Be4RuGe (F-43m, #216); PBEsol; enthalpy of formation -0.25 eV atom⁻¹
Sn4Si7C (Pm, #6); MS-B86bl (remark: doubtful: it includes the strain energy of another functional's geometry); enthalpy of formation 0.36 eV atom⁻¹